First-principles data

α-cristobalite SiO$_{2}$(101) with a single-silanol density of 4.9 nm⁻², band of the O-H stretch of weakly hydrogen-bonded OH bonded to Si (the higher in wavenumber of 2 such; one mode per cell) at the reacting site before the step O-HfBr3* + NH3 → O-HfBr2(NH2)* + HBr (earlier: HfBr4 binds at O-H and loses Br as HBr), cell area 1.6 nm² by rev-vdW-DF2 (remark: such values missed their lab check in r2SCAN+rVV10) -> harmonic wavenumber 3643 cm-1